Computed values

We ran r²SCAN on Co1 Fe3 Ge4 Y2 (#115) and found that its largest atomic moment is 2.82 μB, its magnetisation is 0.68 T, its size of the spin polarisation at Fermi level is 14 % and its lead of parallel spins over the best other order is 17 meV per magnetic atom.